First-principles data

Task: estimate the r2SCAN+rVV10 with HSE06 band edges result for NbGa3(001) [I4/mmm] on top of Mg2Si(111) [Fm-3m] (remark: this method failed a lab check: a barrier's change between two metals on one substrate).
Answer: Schottky barrier to the conduction band -0.03 eV and Schottky barrier to the valence band 0.57 eV

Task: estimate the r²SCAN result for Sb3Sr on top of HfSiO4 (remark: a learned potential made the glass; this method failed a lab check: effective work function on HfO₂).
Answer: effective work function of the metal on the dielectric 3.845 eV